According to r2SCANh, CdP2Se3 in P3 has an E_f of -0.34 eV per atom.
At the DFT (r2SCAN) level, the Co-Cu-Ga compound CoCu2Ga7 in P4/mnc shows an E_f of -0.08 eV per atom.
According to DFT (r2SCAN), Hf3Si4AsTe in Cmcm has an E_f of -0.68 eV per atom.
At the r2SCAN+rVV10 level, Sr4Bi2ScInO12 in P-1 shows an E_f of -2.49 eV per atom.
According to r2SCAN+rVV10, the La-Os-Ir compound La3Os4Ir2 in P-3m1 has an E_f of -0.27 eV per atom.
At the r2SCAN+D4 level, CuBiLiSbS4 in Pmn21 shows an E_f of -0.58 eV per atom.
According to r2SCAN+rVV10, Ac2GdKO4I2 in P4/mmm has an E_f of -3.05 eV per atom.
At the hybrid DFT (HSE06) level, gallium aluminum chromium oxide (GaAlCr2O6) in R3 shows an E_f of -2.43 eV per atom.
At the DFT (r2SCAN) level, barium scandium oxide (Ba2Sc2O5) in P4/mbm shows an E_f of -3.42 eV per atom.
According to DFT (r2SCAN), the Ba-Pt compound BaPt4 in R-3m has an E_f of -0.62 eV per atom.
At the r2SCAN+U level, Ba2Sr2Ni7GaV8O32 in P1 shows an E_f of -2.31 eV per atom.
According to r2SCANh, lithium bismuth telluride (Li7BiTe2) in I4/mmm has an E_f of -0.99 eV per atom.
At the DFT (r2SCAN) level, Al5Ba3KSiO12Te in P2 shows an E_f of -3.12 eV per atom.
At the DFT (r2SCAN) level, CaAu2ZrO4 in P2/c shows an E_f of -2.23 eV per atom.
At the DFT (r2SCAN) level, tin vanadium oxide (SnVO2) in R-3m shows an E_f of -1.88 eV per atom.
At the hybrid DFT (HSE06) level, Zn2PSe2S in C2/m shows an E_f of -0.33 eV per atom.